{"compound": "monoclinic Ba3LaS4", "space_group": "P2/c, monoclinic", "method": "DFT-PBEsol", "bulk elastic modulus [GPa]": 55}
{"compound": "Ti2MoAu", "space_group": "P4/mmm", "method": "MACE-MPA-0 (machine-learned potential)", "bulk elastic modulus [GPa]": 155}
{"compound": "monoclinic Sc2Au2Zn3", "space_group": "C2/m, monoclinic", "method": "PET-OMAD-S (machine-learned potential)", "bulk elastic modulus [GPa]": 104}
{"compound": "orthorhombic Zn5Se2Te3", "space_group": "Imm2, orthorhombic", "method": "DFT-PBEsol", "bulk elastic modulus [GPa]": 55}
{"compound": "hexagonal Ni5Al", "space_group": "P-62m, hexagonal", "method": "MACE-MPA-0 (machine-learned potential)", "bulk elastic modulus [GPa]": 176}
{"compound": "tetragonal Ti2MoMn3", "space_group": "P4/mmm, tetragonal", "method": "DFT-PBEsol", "bulk elastic modulus [GPa]": 224}
{"compound": "orthorhombic Hf2VTa6C6", "space_group": "Immm, orthorhombic", "method": "PET-OMat-S (machine-learned potential)", "bulk elastic modulus [GPa]": 219}
{"compound": "monoclinic Ca2Ga3Al", "space_group": "Cm, monoclinic", "method": "DFT-PBEsol", "bulk elastic modulus [GPa]": 55}
{"compound": "orthorhombic Ag2BiAlS4", "space_group": "Pmn21, orthorhombic", "method": "DFT-PBEsol", "bulk elastic modulus [GPa]": 48}
{"compound": "tetragonal TaTi3Mo2Pt2", "space_group": "I4mm, tetragonal", "method": "EAM (force field)", "bulk elastic modulus [GPa]": 180}
{"compound": "Na2CdSiSe2S2", "space_group": "C2", "method": "PET-OMAD-S (machine-learned potential)", "bulk elastic modulus [GPa]": 29}
{"compound": "CaPtO3", "space_group": "P6322", "method": "DFT-PBEsol", "bulk elastic modulus [GPa]": 106}
{"compound": "Y3GeC", "space_group": "Pm-3m", "method": "DFT (r2SCAN)", "bulk elastic modulus [GPa]": 88}
{"compound": "orthorhombic MgSn2Sb2", "space_group": "Cmc21, orthorhombic", "method": "DFT-PBEsol", "bulk elastic modulus [GPa]": 35}
{"compound": "CaMgYZn", "space_group": "P4mm", "method": "DFT-PBEsol", "bulk elastic modulus [GPa]": 39}
{"compound": "monoclinic Cd4Hg2Se5Te", "space_group": "Cm, monoclinic", "method": "Stillinger-Weber (force field)", "bulk elastic modulus [GPa]": 51}
{"compound": "ScMo2In4", "space_group": "I4/mmm", "method": "DFT-PBEsol", "bulk elastic modulus [GPa]": 123}
{"compound": "CsTiSe2", "space_group": "C2/c", "method": "PBE0", "bulk elastic modulus [GPa]": 13}
{"compound": "orthorhombic Ta2TiW3Mo10", "space_group": "Pmmm, orthorhombic", "method": "DFT-PBEsol", "bulk elastic modulus [GPa]": 268}
{"compound": "hexagonal Y2Ir6AlB3", "space_group": "P-6m2, hexagonal", "method": "DFT-PBEsol", "bulk elastic modulus [GPa]": 236}
{"compound": "orthorhombic GaAlBAs3", "space_group": "Imm2, orthorhombic", "method": "MACE-MPA-0 (machine-learned potential)", "bulk elastic modulus [GPa]": 76}
{"compound": "TaNb2Si2Ge4", "space_group": "P1", "method": "DFT (r2SCAN)", "bulk elastic modulus [GPa]": 167}
{"compound": "NiPdAuZn3", "space_group": "I4/mmm", "method": "DFT-PBEsol", "bulk elastic modulus [GPa]": 161}
{"compound": "monoclinic RuCo2Ni3Al6", "space_group": "P2/m, monoclinic", "method": "DFT-PBEsol", "bulk elastic modulus [GPa]": 185}